Calculated properties

Formula, Space group, Case, Theory, Remark, Result
O_i in a-Ga-Zn-O (Ga:Zn = 5:1), -, "at a site where it rests at charge 0 as a peroxide ion, with O bonded to Ga at 1.94 Å, Ga at 2.03 Å, and O bonded to Ga at 1.91 Å, Ga at 2.08 Å", DFT-HSE06, "a learned potential made the glass; not checked against measurements, and a related check on crystals missed; the RPA puts such levels lower in energy; one site in one model", (0/-2) charge transition level below the CBM 1.81 eV
single gas-phase pair of neutral Ne and Mn atoms, -, "lowest electronic state found, relative to the separate atoms", scalar-relativistic LDA, not checked against measurements, pair potential V(r) at r = 2.6 Å 0.060 eV; pair potential V(r) at r = 2.8 Å 0.014 eV; pair potential V(r) at r = 3 Å -0.012 eV; pair potential V(r) at r = 3.25 Å -0.025 eV
"SiHMe3 adsorbed on Si(111), with one H on each top Si atom", -, "coverage 0.87 per nm², intact", r2SCAN+rVV10, not checked against measurements, "energy of adsorption, negative when adsorption is favorable -0.25 eV"
Ru, P63/mmc, substitutional Pt solute on the Ru site at the (0001) deformation fault (I2), RPBE on r2SCAN geometries, not checked against measurements, segregation energy at the site closest to the fault plane (negative = bound) -0.326 eV
θ-TaN, -, Re atom occupying a Ta lattice site (Re_{Ta}), RPBE, not checked against measurements, "P_min, lowest principal value of the elastic dipole tensor Pij (P > 0 for expansion) -6.1 eV; P2, elastic dipole tensor eigenvalue with P1 ≤ P2 ≤ P3 (positive for expansion) -3.8 eV; largest eigenvalue of the defect force-dipole tensor (positive when the defect expands the lattice) -3.8 eV"
amorphous InGaZnO4 with a low mass density of 4.75 g cm⁻³, -, "O atom (bonded to 2 In and 1 Zn at 2.03 to 2.13 Å), defect-free, quenched sample 5", HSE06 on r2SCAN geometries, such values missed their lab check; a learned potential made the glass, oxygen-17 quadrupolar coupling C_Q 4.22 MHz
amorphous HfF4, -, "reaction Hf* + F* + Hacac(g) → Hf(acac)* + HF(g) at a top Hf atom (originally bonded to 6 F), 1.39 nm² cell", r2SCAN+rVV10, not checked against measurements; one site of one small amorphous model, reaction energy of ligand uptake -0.92 eV
Ti(C2H4)CpCl2 adsorbed on Al-terminated Al3Ti(110), -, -, rev-vdW-DF2, "some starts fell apart, so it may be short-lived", longest titanium-chlorine bond length in the adsorbate 2.48 angstrom